First-principles data

hydroxylated hexagonal La₂O₃(0001) (10.0 OH/nm²), reaction C4H9S* + H* → BuSH at a full inhibitor layer of butanethiol (bound by BuSH + OH* → C4H9S* + H2O; 5.8 per nm²), in-plane cell area 1.20 nm²
functional: transition-state theory on rev-vdW-DF2//r²SCAN+rVV10
remark: r2SCAN+rVV10 missed its lab check on layers' densities and losses; the slab has a lower form; the surface has many forms, and lower ones may exist
Arrhenius activation energy of the forward reaction at 250 °C: 0.56 eV
common logarithm of the forward-reaction rate coefficient in s⁻¹ at 250 °C: 7.4
log10(k_rev/s⁻¹) at 250 °C: 11.9
−k_B d ln k_des/d(1/T) of the gaseous product at 250 °C: 0.59 eV
common logarithm of k_des in s⁻¹ for the volatile product at 250 °C: 12.2

clean Cu(111), reaction 2 PC8H18O3* → PC8H18O2* + PC8H17O3* + HO* at a full inhibitor layer of octylphosphonic acid (bound by OctPO3H2 → PC8H18O3* + ½ H2; 5.4 per nm²), in-plane cell area 1.48 nm²
functional: transition-state theory on optB88-vdW//r²SCAN+rVV10
remark: r2SCAN+rVV10 missed its lab check on layers' densities and losses; a lower path may exist; other bonds change too; with estimated vibrations
Arrhenius activation energy of the forward reaction at 250 °C: 2.65 eV
common logarithm of the forward-reaction rate coefficient in s⁻¹ at 250 °C: -12.2
log10 of the gross forward rate per site in s⁻¹ at 250 °C, not corrected for the reverse reaction: -12.2

clean Mo(110), reaction C3H9Si* → CH3* + C2H6Si* at a full inhibitor layer of (diethylamino)trimethylsilane (bound by SiMe3(NEt2) → C4H10N* + SiC3H9*; 1.3 per nm²), in-plane cell area 1.54 nm²
functional: transition-state theory on optB88-vdW//r²SCAN+rVV10
remark: r2SCAN+rVV10 missed its lab check on layers' densities and losses; with estimated vibrations
Arrhenius activation energy of the forward reaction at 250 °C: 0.46 eV
common logarithm of the forward-reaction rate coefficient in s⁻¹ at 250 °C: 8.6
log10 of the gross forward rate per site in s⁻¹ at 250 °C, not corrected for the reverse reaction: 8.6

amorphous HfO2 with 6.7 OH per nm², reaction C8H11O3Si* + H* → C8H12O3Si at a full inhibitor layer of trimethoxy(phenyl)silane (bound by SiPh(OMe)3 + H* → SiC8H11O2* + CH4O; 2.5 per nm²), 1.19 nm² cell
functional: transition-state theory on rev-vdW-DF2//r²SCAN+rVV10
remark: r2SCAN+rVV10 missed its lab check on layers' densities and losses; an unconfirmed saddle; one patch of a glass that a learned potential made; with estimated vibrations
Arrhenius activation energy of the forward reaction at 250 °C: 1.07 eV
common logarithm of the forward-reaction rate coefficient in s⁻¹ at 250 °C: 2.7
log10(k_rev/s⁻¹) at 250 °C: 8.0

bare TiN(100), reaction C4H10N* → C4H9N + H* at a full inhibitor layer of butylamine (bound by BuNH2 → C4H10N* + ½ H2; 5.6 per nm²), 1.78 nm² cell
functional: transition-state theory on optB88-vdW//r²SCAN+rVV10
remark: r2SCAN+rVV10 missed its lab check on layers' densities and losses
Arrhenius activation energy of the forward reaction at 250 °C: 1.00 eV
common logarithm of the forward-reaction rate coefficient in s⁻¹ at 250 °C: 3.0
log10(k_rev/s⁻¹) at 250 °C: 12.3
−k_B d ln k_des/d(1/T) of the gaseous product at 250 °C: 1.27 eV
common logarithm of k_des in s⁻¹ for the volatile product at 250 °C: 6.2

bare CoSi₂(111) with the surface stacking sequence Si/Co/Si, reaction C4H9S* → C4H9* + S* at a full inhibitor layer of butanethiol (bound by BuSH → C4H9S* + H*; 3.6 per nm²), in-plane cell area 1.10 nm²
functional: transition-state theory on r²SCAN+rVV10
remark: this method missed its lab check on layers' densities and losses; with estimated vibrations
Arrhenius activation energy of the forward reaction at 250 °C: 1.56 eV
logarithmic forward prefactor log10(ν_f/s⁻¹) at 250 °C: 13.6
common logarithm of the forward-reaction rate coefficient in s⁻¹ at 250 °C: -1.4

clean Ru(0001), reaction C6H17N2Si* → CH2* + C5H15N2Si* at a full inhibitor layer of bis(dimethylamino)dimethylsilane (bound by SiMe2(NMe2)2 → SiC6H17N2* + ½ H2; 1.9 per nm²), in-plane cell area 1.57 nm²
functional: transition-state theory on optB88-vdW//r²SCAN+rVV10
remark: r2SCAN+rVV10 missed its lab check on layers' densities and losses; with estimated vibrations
Arrhenius activation energy of the forward reaction at 250 °C: 0.33 eV
common logarithm of the forward-reaction rate coefficient in s⁻¹ at 250 °C: 9.6
log10 of the gross forward rate per site in s⁻¹ at 250 °C, not corrected for the reverse reaction: 9.6

bare WC(0001), ending in W, reaction C4H12NSi* → CH3* + C3H9NSi* at a full inhibitor layer of (dimethylamino)trimethylsilane (bound by SiMe3(NMe2) → SiC4H12N* + CH3*; 1.1 per nm²), 0.88 nm² cell
functional: transition-state theory on rev-vdW-DF2//r²SCAN+rVV10
remark: r2SCAN+rVV10 missed its lab check on layers' densities and losses; with estimated vibrations
Arrhenius activation energy of the forward reaction at 250 °C: 0.86 eV
common logarithm of the forward-reaction rate coefficient in s⁻¹ at 250 °C: 4.8
log10 of the gross forward rate per site in s⁻¹ at 250 °C, not corrected for the reverse reaction: 4.8

bare Ir(111), reaction C4H9S* → C4H9* + S* at a full inhibitor layer of butanethiol (bound by BuSH → C4H9S* + ½ H2; 5.7 per nm²), 1.59 nm² cell
functional: transition-state theory on optB88-vdW//r²SCAN+rVV10
remark: r2SCAN+rVV10 missed its lab check on layers' densities and losses; with estimated vibrations
Arrhenius activation energy of the forward reaction at 250 °C: 0.67 eV
common logarithm of the forward-reaction rate coefficient in s⁻¹ at 250 °C: 6.7
log10 of the gross forward rate per site in s⁻¹ at 250 °C, not corrected for the reverse reaction: 6.7

a-Al₂O₃ with an OH site density of 7.2 sites/nm², reaction C6H12BO3* + H* → C6H13BO3 at a full inhibitor layer of pinacolborane (bound by HBpin + H* → BC6H12O2* + H2; 2.7 per nm²), in-plane cell area 1.11 nm²
functional: transition-state theory on r²SCAN+rVV10
remark: this method missed its lab check on layers' densities and losses; one patch of a glass that a learned potential made; the slab has a lower form
Arrhenius activation energy of the forward reaction at 250 °C: 0.61 eV
logarithmic forward prefactor log10(ν_f/s⁻¹) at 250 °C: 13.1
common logarithm of the forward-reaction rate coefficient in s⁻¹ at 250 °C: 7.2
log10(k_rev/s⁻¹) at 250 °C: 12.2
−k_B d ln k_des/d(1/T) of the gaseous product at 250 °C: 0.82 eV
log10 of the prefactor of desorption of the gaseous product in s⁻¹ at 250 °C: 18.1

clean Pt(111), reaction C2H3O2* → CH3* + CO2 at a full inhibitor layer of acetic acid (bound by AcOH → C2H3O2* + ½ H2; 7.2 per nm²), in-plane cell area 1.67 nm²
functional: transition-state theory on optB88-vdW//r²SCAN+rVV10
remark: r2SCAN+rVV10 missed its lab check on layers' densities and losses; a higher saddle may lie on the way
Arrhenius activation energy of the forward reaction at 250 °C: 2.43 eV
common logarithm of the forward-reaction rate coefficient in s⁻¹ at 250 °C: -10.0
log10(k_rev/s⁻¹) at 250 °C: -10.8

wurtzite-phase ZnO(0001) hydroxylated to a coverage of 5.6 bridge-bonded OH per nm², reaction C6H6N* + H* → aniline at a full inhibitor layer of aniline (bound by aniline + OH* → C6H6N* + H2O; 4.9 per nm²), in-plane cell area 1.44 nm²
functional: transition-state theory on r²SCAN+rVV10
remark: this method missed its lab check on layers' densities and losses; the initial surface has a lower form; the polar slab has an unscreened field
Arrhenius activation energy of the forward reaction at 250 °C: 1.73 eV
logarithmic forward prefactor log10(ν_f/s⁻¹) at 250 °C: 13.0
common logarithm of the forward-reaction rate coefficient in s⁻¹ at 250 °C: -3.7

clean (110) surface of NiAl, reaction C4H9S* → C4H9* + S* at a full inhibitor layer of butanethiol (bound by BuSH → C4H9S* + ½ H2; 6.5 per nm²), in-plane cell area 0.92 nm²
functional: transition-state theory on r²SCAN+rVV10
remark: this method missed its lab check on layers' densities and losses; with estimated vibrations
Arrhenius activation energy of the forward reaction at 250 °C: 1.03 eV
logarithmic forward prefactor log10(ν_f/s⁻¹) at 250 °C: 13.1
common logarithm of the forward-reaction rate coefficient in s⁻¹ at 250 °C: 3.2
log10 of the gross forward rate per site in s⁻¹ at 250 °C, not corrected for the reverse reaction: 3.2

clean W(110), reaction C5H14NSi* → CH2* + C4H12NSi* at a full inhibitor layer of (dimethylamino)trimethylsilane (bound by SiMe3(NMe2) → SiC5H14N* + ½ H2; 2.0 per nm²), in-plane cell area 1.48 nm²
functional: transition-state theory on rev-vdW-DF2//r²SCAN+rVV10
remark: r2SCAN+rVV10 missed its lab check on layers' densities and losses; with estimated vibrations
Arrhenius activation energy of the forward reaction at 250 °C: 0.17 eV
common logarithm of the forward-reaction rate coefficient in s⁻¹ at 250 °C: 10.9
log10 of the gross forward rate per site in s⁻¹ at 250 °C, not corrected for the reverse reaction: 10.9

amorphous WO₃ with an OH density of 4.1 nm⁻², as a model of native W oxide, reaction C5H13O3Si* + H* → C5H14O3Si at a full inhibitor layer of trimethoxy(propyl)silane (bound by Si(nPr)(OMe)3 + H* → SiC5H13O2* + CH4O; 2.0 per nm²), in-plane cell area 1.46 nm²
functional: transition-state theory on optB88-vdW//r²SCAN+rVV10
remark: r2SCAN+rVV10 missed its lab check on layers' densities and losses; one patch of a glass that a learned potential made; the reference surface relaxed to a lower form
Arrhenius activation energy of the forward reaction at 250 °C: 1.75 eV
common logarithm of the forward-reaction rate coefficient in s⁻¹ at 250 °C: -4.2
log10(k_rev/s⁻¹) at 250 °C: 2.2

OH-terminated wz-CoO(0001), 5.7 bridge-bonded OH per nm², a model for cobalt's native oxide, reaction C3H9OSi* + H* → C3H10OSi at a full inhibitor layer of (dimethylamino)trimethylsilane (bound by SiMe3(NMe2) + H* → SiC3H9* + C2H7N; 2.8 per nm²), in-plane cell area 1.40 nm²
functional: transition-state theory on HSE06-D3(BJ)//r²SCAN+rVV10
remark: r2SCAN+rVV10 missed its lab check on layers' densities and losses; the saddle may be that of another motion
Arrhenius activation energy of the forward reaction at 250 °C: 1.62 eV
common logarithm of the forward-reaction rate coefficient in s⁻¹ at 250 °C: -1.9
log10(k_rev/s⁻¹) at 250 °C: 12.2